DFT results

According to r²SCAN, LiAgCl2 (space group #31) has a mass density of 3.32 g/cc, a formation energy with respect to competing phases of 25 meV/atom and a cohesive energy of 3.09 eV/atom.

According to r2SCAN+rVV10, CrAsTe (space group #31) has a magnetization M of 1.0 μB per atom.

According to r²SCAN, lithium borofluoride (LiBF4) (space group #173) has an electronic dielectric constant of 1.55.

According to r2SCAN+rVV10, αII-oxovanadium(V) phosphate has a mass density of 3.41 g/cc, a formation energy with respect to competing phases of 21 meV/atom and a cohesive energy of 5.70 eV/atom.

According to r²SCAN, lithium aluminium sulfate (LiAl(SO4)2) (space group #12) has an electronic dielectric constant of 2.51, a lowest optical phonon frequency at Γ of 65 1/cm, a maximum phonon frequency ω_max at Γ (with NAC) of 1351 1/cm and a lowest IR-active phonon frequency of 65 1/cm.

At the GGA-PBEsol level, BaNiS2 (space group P4/nmm) shows a mass density of 5.24 g/cc and a DOS at EF of 0.33 per eV per atom. As measured, it has a density of 4.93 g/cm³ (tetragonal, single crystal, from cell volume, X-ray).

According to r2SCAN, from the optical spectrum, SrHgSn (space group #186) has a plasma frequency of the Drude term of 1.50 eV.

According to r²SCAN, Sr2Cd3O5 (space group #160) has a mean atomic volume of 17 Å³/atom.

According to r²SCAN, WOI3 (space group Immm) has a calculated E_gap of 0.6 eV.

At the r2SCAN+rVV10 level, Ra2CaCl6 (space group #71) (remark: without LO-TO splitting) shows a top zone-centre optical mode of 204 1/cm.

According to Boltzmann equation in r2SCAN, diyttrium dioxide sulfide (Y2O2S) (space group #194) (temperature: 300) has an orientationally averaged κ_lat at room temperature from r2SCAN of 15.4 W/(m·K), a lattice thermal conductivity along the least conductive direction at room temperature (BTE, r2SCAN) of 11.65 W/(m·K), a ratio of maximum to minimum directional lattice thermal conductivity at room temperature from the Boltzmann transport equation with the r2SCAN functional of 1.48, a mean relative phonon linewidth at room temperature (BTE, r2SCAN) of 1.0 % and a coherence fraction κC/(κP + κC) at room temperature from r2SCAN BTE calculations of 1 %.

According to rev-vdW-DF2, SnS (space group Ama2) has a magnetization M of 0.0 μB per atom.

According to a learned potential, harmonic, on a structure that the potential relaxed and DFT didn't, Cs2AgGaF6 (space group #12) has a wavenumber of the lowest-lying q = 0 optical phonon computed with an ML potential (negative for an unstable mode) of 7 1/cm, a maximum phonon frequency at Γ from a machine-learned interatomic potential (no NAC) of 575 1/cm, a MLIP-predicted frequency of the softest cell-doubling mode (negative for an unstable mode) of 6 1/cm, a frequency of the most unstable phonon mode with a machine-learned interatomic potential (negative, or 0 if all modes are stable) of 0 1/cm, a phonon ω_max (MLIP) of 575 1/cm and a ⟨ωph⟩ (ML potential) of 208 1/cm.

According to r²SCAN, WSi2N4 (space group R3m) has a smallest splitting between the lowest and next conduction bands near the conduction band minimum of 2.63 eV, a minimum VB1–VB2 splitting over states near the VBM of 2.58 eV, a splitting between the spin-up and spin-down conduction band minima of 0.00 eV and an energy separation between the VBM and the opposite-spin valence band edge of 0.00 eV.

At the r²SCAN level, Zr5CdPb3 (space group #193) shows a mean atomic volume of 23 Å³/atom.

According to the Bethe-Salpeter equation (on r2SCAN's bands), KGeBrF2 (space group #11) (gap: G0W0) has a Bethe-Salpeter binding energy Eb of the first singlet exciton of 1.440 eV, an energy of the first bright exciton relative to the lowest singlet exciton of 93 meV, an offset above S1 of the lowest singlet exciton that is not optically dark of 93 meV, a total oscillator strength of the lowest bright exciton of 8.19 per nm³, a f_osc (first bright exciton, optimal polarization) of 24.6 per nm³ and a singlet–triplet exchange splitting of the lowest exciton of 904.7 meV.